Task: estimate the BLYP result for ZnMgLi2Sb2 (P-4m2, no. 115).
Answer: softest optical mode frequency at q = 0 (negative if unstable) 59.93 cm^-1

Q: What does DFT (r2SCAN) give for Ca3S2Se (P-3m1, no. 164) ((10-10)-plane biaxial strain: -3.6%)?
A: The softest optical mode frequency at q = 0 (negative if unstable) is 119.7 cm^-1, the mean κ_lat (T = 300 K) is 13.46 W/(m·K), the basal-plane (⊥ c) lattice thermal conductivity at T = 300 K is 14.07 W/(m·K), the c-axis κ_lat at 300 K is 12.25 W/(m·K) and the direction-averaged lattice contribution to the thermal conductivity at 300 K with every element isotopically pure is 14.32 W/(m·K).